DFT results

HfTiSe4 (hafnium titanium selenide) in Imma, #74 / PBEsol / shear modulus (Hill average): 25.01 GPa / Young's modulus (Hill average): 62.80 GPa / Poisson's ratio (Hill average): 0.256 / longitudinal speed of sound in a polycrystal: 3.411 km/s / transverse speed of sound in a polycrystal: 1.954 km/s / elastic Debye temperature: 227.5 K
KNaTa2S6 (potassium sodium tantalum sulfide) in Cm, #8 / PBEsol / shear modulus (Hill average): 17.47 GPa / Young's modulus (Hill average): 45.04 GPa / highest zone-centre vibration of the computed cell: 451.8 cm⁻¹ / Poisson's ratio (Hill average): 0.289 / longitudinal speed of sound in a polycrystal: 3.573 km/s / transverse speed of sound in a polycrystal: 1.946 km/s
MgZrAl in P-62m / PET-OMat-S (machine-learned potential) / shear modulus (Hill average): 54.25 GPa / Young's modulus (Hill average): 133.1 GPa / elastic constant C11: 149.0 GPa / elastic constant C12: 37.53 GPa / elastic constant C13: 61.23 GPa / elastic constant C33: 112.7 GPa
Ag2In2SeTe3 in C2, #5 / PBEsol / shear modulus (Hill average): 14.30 GPa / Young's modulus (Hill average): 38.91 GPa / Poisson's ratio (Hill average): 0.360
Mo-Nb-W compound MoNb2W5 in Cmcm, #63 / PET-OMat-S (machine-learned potential) / shear modulus (Hill average): 101.5 GPa / Young's modulus (Hill average): 269.2 GPa / highest zone-centre vibration of the computed cell: 269.0 cm⁻¹ / Poisson's ratio (Hill average): 0.326 / longitudinal speed of sound in a polycrystal: 5.114 km/s / transverse speed of sound in a polycrystal: 2.598 km/s
Nb-V-Mo compound NbV2Mo in P4/mmm, #123 / PET-OMAD-S (machine-learned potential) / shear modulus (Hill average): 33.36 GPa / Young's modulus (Hill average): 94.24 GPa / elastic constant C11: 273.6 GPa / elastic constant C12: 143.1 GPa / elastic constant C13: 129.8 GPa / elastic constant C33: 263.5 GPa
Ta4V3C7 in R-3m / PET-OMat-S (machine-learned potential) / shear modulus (Hill average): 184.2 GPa / Young's modulus (Hill average): 457.2 GPa / elastic constant C11: 532.9 GPa / elastic constant C12: 173.3 GPa / elastic constant C13: 183.7 GPa / elastic constant C33: 499.7 GPa
In8PAs3Sb4 in Pmm2 / PBEsol / shear modulus (Hill average): 22.82 GPa / Young's modulus (Hill average): 59.36 GPa / Poisson's ratio (Hill average): 0.300 / Vickers hardness (empirical estimate): 3.446 GPa